{"compound": "monoclinic ZrO2", "space_group": "P21/c", "system": "C on O's site next to a vacancy of O, charge +1, spin 1/2, on the O site with 4 Zr at a mean 2.21 Å and the O site with 3 Zr at a mean 2.09 Å, about C1 symmetry, nucleus: Zr with 5 O at 2.05 to 2.18 Å and 1 C at 2.18 Å, 2.18 Å from the atom with the most spin", "method": "DD-PBE0 on HSE06 geometries", "remark": "this charge is never the stable one; the isotropic part is numerically unsure by about 3 MHz; the isotropic part lacks core polarization", "⁹¹Zr isotropic hyperfine coupling constant [MHz]": -15.2}